Simulation summary

beta-Ga2O3 (space group C2/m), F on O's site next to Ge on Ga's site, charge 0, on the O site with 3 Ga at 1.84 to 1.94 Å and the Ga site with 4 O at 1.84 to 1.87 Å, atom: F with 2 Ga at 1.84 to 1.93 Å and 1 O at 2.38 Å, part of the defect by r2SCAN meta-GGA -> Bader charge of F (ground state) -0.80 e
gallium(III) antimonide (GaSb) (space group F4̄3m), primary Ga recoil, PKA coordinated by 4 Sb, 144-atom supercell, 0 K, recoil about 3° off [110] and 38° from the direction to a bonded neighbor, impact parameter 0.2 Å with the Ga atom 4.3 Å ahead, single trajectory, PKA energy 8.29 eV by r2SCAN molecular dynamics -> distance of the struck atom from its site (at 5.19 fs) 0.25 Å, distance of the struck atom from its site (at 7.57 fs) 0.36 Å, distance of the struck atom from its site (at 12.48 fs) 0.58 Å, distance of the struck atom from its site (at 17.72 fs) 0.80 Å, distance of the struck atom from its site (at 26.6 fs) 1.12 Å, distance of the struck atom from its site (at 39.79 fs) 1.52 Å